First-principles data

1. Ba2HfTaO6 [No. 225]: r2SCAN elastic shear modulus 99 GPa, elastic modulus (E) 252 GPa
2. Rb4HgGa12Sb6P4 [No. 217]: r2SCAN elastic shear modulus 38 GPa, elastic modulus (E) 92 GPa
3. Ag2SiTe2Se [No. 36]: r2SCAN+rVV10 elastic shear modulus 13 GPa, elastic modulus (E) 36 GPa
4. Y2RuB6 [No. 55]: r2SCAN elastic shear modulus 189 GPa, elastic modulus (E) 434 GPa